LuB3 (lutetium boride) (space group Pbam) by DFT-r2SCAN → net moment 0.00 μB/atom
DyAl2Si (dysprosium aluminum silicide) (space group Cmcm) by DFT-r2SCAN (remark: 4f moments left out) → net moment 0.00 μB/atom
Sc4VCr7B8C4 (space group Amm2) by DFT-r2SCAN (remark: the magnetic order is undecided) → net moment 0.02 μB/atom
Ta-Ni-Al compound TaNiAl (space group Cmcm) by DFT-r2SCAN (remark: the magnetic order is undecided) → net moment 0.00 μB/atom
Mo2Ni3P (space group P63/mmc) by DFT-r2SCAN (remark: the magnetic order is undecided) → net moment 0.21 μB/atom
TaN (space group P-62m) by DFT-r2SCAN → net moment 0.00 μB/atom
Sc-Co-Bi compound Sc5Co2Bi (space group P4/mmm) by DFT-r2SCAN → net moment 0.37 μB/atom
CuZn2GaO4 (copper zinc gallium oxide) (space group Pmn2_1) by DFT-r2SCAN → net moment 0.00 μB/atom